With r2SCAN+rVV10, we obtain for Ba2HgI2O2 [C2/m] a cell volume per atom of 28.7 Å³ per atom.
Calculations on BiMg2GaTe2 (bismuth magnesium gallium telluride) [P63/mmc] with optB86b-vdW yield a cell volume per atom of 32.4 Å³ per atom.
Calculations on CrSi2-type niobium digermanide with DFT (r2SCAN) yield a cell volume per atom of 16.2 Å³ per atom.
Calculations on strontium metaborate [Pbcn] with r2SCAN+rVV10 (remark: without LO-TO splitting) yield a highest phonon wavenumber at q = 0 (without LO–TO splitting) of 1591 cm⁻¹.
Calculations on K2MgH4 (potassium magnesium hydride) [I4/mmm] (carriers: holes) with a thermal average over PBEsol's bands (fitted to HSE06's) yield a HSE06 hole conductivity mass m*_cond of 1.769 m_e.
With r2SCAN+rVV10, we obtain for MgPtI6 [P-31m] a D_calc of 5.54 g/cm^3 and a cohesive energy per atom of 2.61 eV/atom.
With DFT (r2SCAN), we obtain for TlPd2Se3 [P-3m1] (element: Pd) an average screening-induced shift of the palladium 3d5/2 level of 0.85 eV.
Calculations on CaLa3N3O [R3m] with r2SCAN+rVV10 yield a cell volume per atom of 17.5 Å³ per atom.
With DFT (r2SCAN), we obtain for CsLiHfS3 [Cmcm] a formation energy from the elements of -1.74 eV/atom.
With r2SCAN with independent particles and HSE06's gap, where absorption reaches 1 per μm, we obtain for F12Hg6OSb2 [P1] a photon energy at which the absorption coefficient reaches 1 μm⁻¹ of 3.33 eV.
With PBE, from the optical spectrum, we obtain for Sr3Tl2Ge (strontium thallium germanide) [Cmcm] (wavelength: 633, thickness: 10) a plasma frequency ωp of the free electrons of 2.52 eV.
With DFT (r2SCAN), we obtain for Sr2YbTl2H2 (strontium ytterbium thallium hydride) [I4/mmm] a cell volume per atom of 24.4 Å³ per atom.